Computed values

Ba7Ir6O19 in C2/m; r²SCAN; net moment 0.00 μB per atom
AgHg2AlS4 in I-42m, No. 121; r²SCAN; net moment 0.00 μB per atom
Li7O2Br2Cl in I4/mmm; r²SCAN; net moment 0.00 μB per atom
SrPd2Zn2 in I4/mmm, No. 139; r²SCAN+rVV10; net moment 0.00 μB per atom
Na2PtSe2 in Cmc21; HSE06+D3; net moment 0.00 μB per atom
tetragonal BaTiO3; r²SCAN+rVV10; net moment 0.00 μB per atom
Lu31YO32(O2)16 in Cm, No. 8; r²SCAN; net moment 0.00 μB per atom
Nb2Fe3Al in P63/mmc; r²SCAN; net moment 0.00 μB per atom